Computed values

Formula & Space group & System & Theory & Remark & Result \\
\hline
BaYSi4 & P6/mmm, No. 191 & - & HSEsol & - & density of states N(E) averaged over approximately EF ± 0.4 eV 0.367 states/eV per atom \\
CuNiO2 & Pmmm, No. 47 & +0.5% axial strain in the [010] direction & HSE06 & - & density of states N(E) averaged over approximately EF ± 0.4 eV 0.198 states/eV per atom \\
TiMo3Se2Te6 & P3m1, No. 156 & -1.5% biaxial (0001) strain at constant perpendicular cell length & LDA & - & density of states N(E) averaged over approximately EF ± 0.4 eV 0.342 states/eV per atom \\
HfPtVS6 & P-31m, No. 162 & - & v2-sregTM & - & density of states N(E) averaged over approximately EF ± 0.4 eV 0.304 states/eV per atom; spin polarization P close to the Fermi level 79.13 %; largest on-site spin moment 1.076 μB \\
CrAu5 & C2/m, No. 12 & - & r2SCAN & - & density of states N(E) averaged over approximately EF ± 0.4 eV 0.342 states/eV per atom; largest on-site spin moment 3.894 μB \\
HfMoSeTe3 & P-6m2, No. 187 & - & HSE06 & - & density of states N(E) averaged over approximately EF ± 0.4 eV 0.205 states/eV per atom \\
LaAg3O4 & Pm-3n & - & HSE12s & - & density of states N(E) averaged over approximately EF ± 0.4 eV 0.292 states/eV per atom \\
Hf4SiC3 & P63/mmc & - & r2SCAN & doubtful & density of states N(E) averaged over approximately EF ± 0.4 eV 0.189 states/eV per atom \\
TiRhCoCd & F-43m & - & LDA & - & density of states N(E) averaged over approximately EF ± 0.4 eV 0.486 states/eV per atom \\
NbWCu2Al4 & C2, No. 5 & - & SOGGA & - & density of states N(E) averaged over approximately EF ± 0.4 eV 0.590 states/eV per atom \\
Ti5SSe8Te & P3m1, No. 156 & - & LDA & - & density of states N(E) averaged over approximately EF ± 0.4 eV 0.424 states/eV per atom \\
YRu3AlSn & P63/mmc & +3.6% biaxial strain in the (0001) plane & v2-sregTM & - & density of states N(E) averaged over approximately EF ± 0.4 eV 1.117 states/eV per atom \\